* LaIn (I4/mmm, #139), ion: H, by: interstitial: the learned potential PET-OMat (on structures that it relaxed and DFT didn't) migration energy of interstitial hydrogen from a machine-learned potential 0.32 eV, energy barrier for interstitial hydrogen migration in three dimensions from a machine-learned interatomic potential 0.37 eV
* CsCl-type LaMg, ion: H, by: interstitial: the learned potential PET-MAD (on structures that it relaxed and DFT didn't) migration energy of interstitial hydrogen from a machine-learned potential 0.42 eV, energy barrier for interstitial hydrogen migration in three dimensions from a machine-learned interatomic potential 0.42 eV
* Mg3ZnO4 (I4/mmm, #139), ion: H, by: interstitial: the learned potential PET-MAD (on structures that it relaxed and DFT didn't) migration energy of interstitial hydrogen from a machine-learned potential 0.45 eV, energy barrier for interstitial hydrogen migration in three dimensions from a machine-learned interatomic potential 0.60 eV
* SmThMg2 (Fm-3m, #225), ion: H, by: interstitial: the learned potential PET-OMat (on structures that it relaxed and DFT didn't) migration energy of interstitial hydrogen from a machine-learned potential 0.19 eV, energy barrier for interstitial hydrogen migration in three dimensions from a machine-learned interatomic potential 0.19 eV